DFT results

rutile ruthenium dioxide, N_O defect, dopant: N, 12.5%; r2SCAN+rVV10; density of states within about 0.4 eV of the Fermi energy 0.622 states/eV per atom
MoNi₁₄Ga (P4/mmm); GAM; density of states within about 0.4 eV of the Fermi energy 1.288 states/eV per atom; spin polarization P close to the Fermi level -55.22 %; maximum site-projected spin moment 0.809 μB